We ran rSCAN on AlPbRh₄Sc₂ (P4/mmm) (remark: doubtful: it includes the strain energy of another functional's geometry) and found that its heat of formation is -0.91 eV atom⁻¹.